Compound	Symmetry	System	Method	Remark	Mean electron mass [m_e]
UBi2O6	P-3m1, #164	(0001) plane strained biaxially by +1%	GGA-PBEsol	-	4.31
K2Li2HfSe4	C2/m	-	MGGAC	doubtful	0.55
ZnHg3STe3	R3m, #160	-	MVS	-	0.11
SbPbF7	P-1, #2	under an applied pressure of 4 GPa	r2SCAN+rVV10	-	1.09